Simulation summary

DFT (r2SCAN) run on Au1 Cu3 Pt1 (C2/c) finished: states at Fermi level with spin-orbit coupling = 0.32 per eV per atom